DFT results

pristine (111) facet of Ni, ordered monolayer of the phosphonic acid C12H24F3O3P (R-PO(OH)2 → RPO3H* + ½ H2, R = 12,12,12-trifluorododecyl), packing density 3.21 molecules/nm², 1 per supercell | BEEF-vdW on rev-vdW-DF2 geometries (remark: not checked against measurements) | reaction energy per molecule (from the uncoated surface and the gas, negative if favourable): -1.90 eV | work function of the uncoated surface: 5.28 eV
pristine (110) facet of Ta, ordered monolayer of the alkyne C12H5F17 (R-C≡CH → RCC* + ½ H2, R = 1H,1H,2H,2H-perfluorodecyl), packing density 3.72 molecules/nm², 2 per supercell | rev-vdW-DF2 (remark: not checked against measurements) | reaction energy per molecule (from the uncoated surface and the gas, negative if favourable): -4.58 eV | reaction energy per area (from the uncoated surface and the gas, negative if favourable): -17.1 eV/nm² | work function of the uncoated surface: 5.06 eV
clean rutile TiO₂ (110) surface, ordered monolayer of the phosphonic acid C10H6F17O3P (R-PO(OH)2 → RPO3H* + H*, R = 1H,1H,2H,2H-perfluorodecyl, H* on a surface anion), packing density 2.09 molecules/nm², 2 per supercell | rev-vdW-DF2 (remark: not checked against measurements; sensitive to the slab's thickness) | reaction energy per molecule (from the uncoated surface and the gas, negative if favourable): -3.28 eV | reaction energy per area (from the uncoated surface and the gas, negative if favourable): -6.9 eV/nm²
bare Co(0001), ordered monolayer of the alcohol C18H38O (R-OH → RO* + ½ H2, R = octadecyl), 4.76 molecules per nm², 1 per cell | rev-vdW-DF2 (remark: not checked against measurements) | reaction energy per molecule (from the uncoated surface and the gas, negative if favourable): -2.25 eV | reaction energy per area (from the uncoated surface and the gas, negative if favourable): -10.7 eV/nm² | work function of the uncoated surface: 5.23 eV
clean monoclinic ZrO₂(001), ordered monolayer of the alcohol C4H10O (R-OH → RO* + H*, R = butyl, H* on a surface anion), packing density 3.73 molecules/nm², 1 per supercell | BEEF-vdW on rev-vdW-DF2 geometries (remark: not checked against measurements; the surface may rebuild to a lower form) | reaction energy per molecule (from the uncoated surface and the gas, negative if favourable): -1.53 eV
pristine (111) facet of Al, ordered monolayer of the phosphonic acid C7H9O3P (R-PO(OH)2 → RPO3H* + ½ H2, R = benzyl), packing density 4.15 molecules/nm², 2 per supercell | optB88-vdW on rev-vdW-DF2 geometries (remark: not checked against measurements; a thicker slab binds a little more weakly) | reaction energy per molecule (from the uncoated surface and the gas, negative if favourable): -3.10 eV
pristine (110) facet of Cu, ordered monolayer of the amine C4H11N (R-NH2 → RNH2*, R = butyl), packing density 5.58 molecules/nm², 1 per supercell | optB88-vdW on rev-vdW-DF2 geometries (remark: not checked against measurements; a thicker slab binds a little more weakly) | reaction energy per molecule (from the uncoated surface and the gas, negative if favourable): -1.14 eV
pristine (110) facet of Mo, ordered monolayer of the phosphonic acid C6H2F5O3P (R-PO(OH)2 → RPO3H* + ½ H2, R = pentafluorophenyl), packing density 3.58 molecules/nm², 2 per supercell | optB88-vdW on rev-vdW-DF2 geometries (remark: not checked against measurements) | reaction energy per molecule (from the uncoated surface and the gas, negative if favourable): -3.35 eV